At the HSE06+D3 level, rhombohedral CS$_{14}$ in R$\bar{3}$m (-1.5% biaxial strain parallel to (0001)) shows a calculated band gap of 3.6 eV.